Computed values

rhombohedral Zn7Al (R-3m, #166) by DFT (r2SCAN) -> formation enthalpy 0.03 eV/atom
Si6B2As4O21 (P3) by r²SCAN+rVV10 -> formation enthalpy -2.40 eV/atom
Hf2BiS (P-6m2) by DFT (r2SCAN) -> density ρ 12.04 g/cm3, cohesive energy per atom 5.27 eV/atom, D(EF) 0.567 per eV per atom
monoclinic K2Na3IO6 (C2/m, #12) by r²SCAN+rVV10 -> V/N 13.8 Å3/atom
Lu2AgCuTe4 (P-4) by r²SCAN+rVV10 -> formation enthalpy -0.96 eV/atom
tetragonal BiSI (bismuth sulfoiodide) (P4/nmm, #129) by r²SCAN+rVV10 -> density ρ 6.23 g/cm3, decomposition energy (negative if stable) 149 meV per atom, cohesive energy per atom 2.71 eV/atom [experiment: BiSI (paraelectric phase I, Pnma): density 6.75 g/cm³ (X-ray density)]
cubic Lu2PdPt (Fm-3m, #225) by DFT (r2SCAN) -> density ρ 13.67 g/cm3, decomposition energy (negative if stable) 12 meV per atom, cohesive energy per atom 5.77 eV/atom, D(EF) 0.50 per eV per atom
rhombohedral NaTi3N4 (R-3m, #166) by DFT (r2SCAN) -> formation enthalpy -1.57 eV/atom
KAlSi (Cmcm) by DFT (r2SCAN) -> formation enthalpy -0.13 eV/atom
tetragonal KCuCl2 (I4/mcm, #140) by PBEsol, harmonic -> lowest zone-centre optic phonon wavenumber calculated with PBEsol (negative when imaginary) -21 1/cm, ω_max(Γ) (PBEsol, no NAC) 403 1/cm, min ωph(q) over cell-doubling q (PBEsol, < 0 if imaginary) -16 1/cm, GGA-PBEsol frequency of the leading phonon instability (negative, 0 if absent) -21 1/cm, highest phonon frequency calculated with PBEsol 409 1/cm
tetragonal Y2Mg2In (I4/mmm, #139) by DFT (r2SCAN) -> maximum local magnetic moment 0.15 μB, saturation magnetic polarisation Js 0.00 T, absolute spin polarisation at the Fermi level 0.0 %, lowest energy among non-FM spin configurations, referenced to FM -5 meV per magnetic atom
tetragonal Ag4BaTe3 (P4/mmm, #123), element: Ba by PET-MAD, harmonic (on a structure that the potential relaxed and DFT didn't) -> minimum optical mode frequency at Γ from a machine-learning force field (MLFF, imaginary modes negative) 31 1/cm, highest zone-centre mode wavenumber from an ML force field neglecting LO/TO splitting 134 1/cm, minimum phonon frequency over cell-doubling q-points with a machine-learned interatomic potential (negative values denote imaginary frequencies) 17 1/cm, wavenumber of the largest imaginary mode from a machine-learned force field (written as negative, 0 if absent) 0 1/cm, phonon ω_max (MLIP) 137 1/cm, average phonon frequency from a machine-learning interatomic potential 75 1/cm